Calculated properties

Within DFT-PBEsol, BaBiSbB2O7 (space group R3) (remark: doubtful: the cell and its end members may not have kept one structure) is found to have a ΔE_mix vs. R32 BaSb2B2O7 and R32 BaBi2B2O7 of 0.725 meV/atom.